First-principles data

HSE06 run on a Si vacancy with added H near the interface of SiO2 on 4H-SiC(11-20), 2.3 Å into the 4H-SiC from interface 1 (remark: one site in one model; not checked against measurements) finished: energy released on binding a free H atom, with the defect in charge state -2 both before and after = 4.32 eV, energy released on binding a free H atom, with the defect in charge state -3 both before and after = 4.37 eV, E_bind(H) (isolated-atom reference, exothermic positive, EF = E_CBM of 4H-SiC) = 4.37 eV